Computed values

When CoAu2Al2 in I4/mmm is calculated with DFT-PBEsol, the average DOS within approximately ±0.2 eV of the Fermi level is 0.937 states/eV per atom, the degree of spin polarisation around EF is -60.85 % and the max. atomic spin moment ms is 1.757 μB.